Calculated properties

Q: What does PBEsol ΔSCF on r²SCAN+rVV10 geometries give for a surface In atom (bonded to 5 O, and to O of the adsorbate; 1.2 Å below the adsorbate-free surface's top heavy atom) beside the adsorbed product of the step O-ZrCl3* + H2O → O-ZrCl2(OH)* + HCl (earlier: ZrCl4 binds at O-H and loses Cl as HCl) on amorphous InGaZnO₄ with 6.9 OH groups/nm² (adsorbate coverage of 0.86 per nm²) (remark: its lab check passed, but had no case like this; one small patch, and a learned potential made the glass; the surface is metastable, as it has a lower form; its calibration, in a metal, may not carry over; the product may have lower forms)?
A: The In 3d5/2 core-level binding energy (CLBE, from the surface's pre-adsorption vacuum level, aligned to one measured peak) is 449.03 eV.

Q: What does r²SCAN ΔSCF on r²SCAN+rVV10 geometries give for a surface In atom (bonded to 5 O, and to Cl of the adsorbate; 1.0 Å below the adsorbate-free surface's top heavy atom; one of 2 alike) beside the adsorbed product of the step HfCl4 → HfCl3* + Cl* on C-type (bixbyite) In₂O₃(111) without adsorbates (adsorbate coverage of 0.56 per nm²) (remark: its lab check passed, but had no case like this; its calibration, in a metal, may not carry over; the product may have lower forms)?
A: The In 3d5/2 core-level binding energy (CLBE, from the surface's pre-adsorption vacuum level, aligned to one measured peak) is 449.46 eV.

Q: What does HSE06 ΔSCF on r²SCAN+rVV10 geometries give for an In atom (bonded to 3 C, and to O of the surface) of intact adsorbed InMe3 on α-cristobalite SiO2(101) with 4.9 single silanols per nm² (coverage 0.61 per nm²) (remark: its lab check passed, but had no case like this; its calibration, in a metal, may not carry over)?
A: The In 3d5/2 core-level binding energy (CLBE, from the surface's pre-adsorption vacuum level, aligned to one measured peak) is 449.48 eV.

Q: What does PBEsol ΔSCF on r²SCAN+rVV10 geometries give for a surface In atom (bonded to 3 P, and to Cl of the adsorbate; 0.2 Å below the adsorbate-free surface's top heavy atom) beside reacted Cl2 (split into Cl (on In) and Cl (on P)) on bare InP(110) (coverage 0.68 per nm²) (remark: its lab check passed, but had no case like this; its calibration, in a metal, may not carry over; other products may be lower)?
A: The In 3d5/2 core-level binding energy (CLBE, from the surface's pre-adsorption vacuum level, aligned to one measured peak) is 449.13 eV.